MgFePdPt in Pmmm
functional: GGA-PBEsol
net magnetic moment: 0.87 μB/atom

ZrV2Se4 in Cm
functional: r²SCAN
net magnetic moment: 0.00 μB/atom